First-principles data

LAK on r²SCAN geometries run on amorphous phase of InGaZnO4 (270 K/ps quench), In atom (bonded to 5 O; to 6 O without the defect; 2.98 Å from the defect) at interstitial H (charge +1; as a hydroxyl; nearest metals Zn at 2.3 Å, In at 2.6 Å, Ga at 2.6 Å, Zn at 2.7 Å and In at 3.0 Å) (remark: such values missed their lab check, which had only other elements; a learned potential made the glass; the sign means little, as η is near 1) finished: quadrupole coupling C_Q of ¹¹⁵In = 162 MHz